DFT-HSE06 gives MoRu3 (space group P63/mmc) a density of states within about 0.2 eV of the Fermi level of 0.826 states/eV per atom.

r2SCAN+SOC predicts that tetragonal Ti3NbN4 (space group I4/mmm, #139) has a density of states within about 0.2 eV of the Fermi level of 0.432 states/eV per atom.

rMGGAC gives tetragonal NbPdGe (space group I4mm, #107) a density of states within about 0.2 eV of the Fermi level of 0.637 states/eV per atom and a mean Fermi velocity of 3.556 10⁵ m/s.

r2SCAN+SOC predicts that orthorhombic W2VC2Si (space group Amm2, #38) has a density of states within about 0.2 eV of the Fermi level of 0.497 states/eV per atom.

DFT-HSE06 predicts that monoclinic ordered La3As1.5P0.5 (space group Cm, #8) (under uniaxial strain of +0.5% in the [100] direction) has a density of states within about 0.2 eV of the Fermi level of 0.473 states/eV per atom, an energy relative to the unstrained cell of 0.147 meV/atom and a uniaxial stress, positive in tension of 0.267 GPa.

DFT (LDA) predicts that tetragonal ordered Hf0.5Ti0.5Au (space group P4mm, #99) has a density of states within about 0.2 eV of the Fermi level of 0.507 states/eV per atom and a mean Fermi velocity of 4.470 10⁵ m/s.

optB88-vdW gives orthorhombic InGa2Si (space group Pmmm, #47) (fixed InGa2Al cell) (remark: doubtful: the k-mesh, or the interpolation on it, may be too coarse) a density of states within about 0.2 eV of the Fermi level of 0.430 states/eV per atom and a mean Fermi velocity of 9.669 10⁵ m/s.

DFT (LDA) predicts that tetragonal KCdI2Br (space group P4/mmm, #123) has a density of states within about 0.2 eV of the Fermi level of 0.149 states/eV per atom, a shear modulus (Hill average) of 11.40 GPa, a Young's modulus (Hill average) of 30.09 GPa, an elastic constant C11 of 51.26 GPa, an elastic constant C12 of 16.04 GPa and an elastic constant C13 of 15.02 GPa.

DFT-PBEsol predicts that hexagonal BaRh2Cu3 (space group P6/mmm, #191) has a density of states within about 0.2 eV of the Fermi level of 0.754 states/eV per atom, a shear modulus (Hill average) of 42.88 GPa, a Young's modulus (Hill average) of 114.7 GPa, an elastic constant C11 of 146.3 GPa, an elastic constant C12 of 85.60 GPa and an elastic constant C13 of 96.38 GPa.

r2SCAN+SOC gives HfVSi2C4 (space group P3m1) a density of states within about 0.2 eV of the Fermi level of 0.259 states/eV per atom.

OFR2 predicts that tetragonal BaLa2Ga3 (space group P4/mmm, #123) (fixed CaLa2Ga3 cell) has a density of states within about 0.2 eV of the Fermi level of 0.722 states/eV per atom.

v2-sregTM gives Ca2AuCuP2 (space group P-6m2) (+1% biaxial strain in the (10-10) plane, other dimensions held) a density of states within about 0.2 eV of the Fermi level of 0.205 states/eV per atom.